crystal, method, remark, result
Ge migration along the fcc Ir Σ11 (113)[1-10] symmetric tilt GB, RPBE, the same calculation in r2SCAN missed its lab check, ΔE_sub of Ge relative to the most stable Ge state there 0.00 eV; relative stability of the Ge_Ir–V_Ir pair (energy above the most stable Ge state there) 0.95 eV
Ge transport along the (11-22)/[1-100] symmetric tilt grain boundary in hexagonal close-packed Ru, r2SCAN, this method missed its lab check, ΔE_sub of Ge relative to the most stable Ge state there 0.00 eV; relative stability of the Ge_Ru–V_Ru pair (energy above the most stable Ge state there) 1.86 eV